Calculated properties

Crystal, Symmetry, Case, Theory, Remark, Result, measured
In4Ga4P2Sb5As, #42, -, PBE, -, calculated band gap 0.00 eV, -
Zr2Si3Ge, #6, -, PBE, doubtful: it includes the strain energy of another functional's geometry, energy of mixing from ZrGe2 and ZrSi2 in the Cmcm structure 5.264 meV/atom, -
KLiTaNbO6, #146, -, PBEsol, -, density 5.589 g/cm³; mean distance to the nearest neighbour 1.990 Å; lattice constant a 5.546 Å; lattice constant c 13.92 Å; mean distance from Ta to its 6 nearest neighbours 1.988 Å; mean distance from Nb to its 6 nearest neighbours 2.000 Å, -
KI, Fm-3m, "(001) surface, 17.5 Å film", HSE06@PBE, -, calculated smallest direct gap 4.937 eV, "bulk KI (B1 (NaCl-type), Fm-3m): band gap 6.2 eV"
ThAgPO, -, "(100) film, about 8 Å thick (on the ordered crystal's own axes), with Zr for the outermost Th", PBEsol, doubtful: the gap is so narrow that the bands may be crossed or inverted, calculated band gap 0.14 eV, -
MgCdCl4, #12, -, LDA, -, hole mass (harmonic mean over directions) 1.415 m_e, -
Be3CuO4, #38, "N-for-O substitution (next to 4 Be), 1 in 16", SevenNet-0 (machine-learned potential), -, substitution energy 4.84 eV, -
PtNiGe2, Pmn21, "(010) surface, 11.2 Å film", PBE, -, work function 4.65 eV, -
GeSb2Se4, #160, "ultrathin sheet, 1 layer", WC, doubtful, electron affinity 4.84 eV, -
Sn2SiGeS8, C2, -, HSE06@PBE, -, calculated band gap 2.66 eV, -
TaNb3P4, #1, "neutral missing P atom (site 1 of 4), 24-atom cell", PBEsol, -, calculated gap between filled and empty levels 0.000 eV, -
YScInN3, P3m1, "neutral Sc-on-Y antisite, 24-atom cell, from the pure elements", PBEsol, -, defect formation energy -0.24 eV, -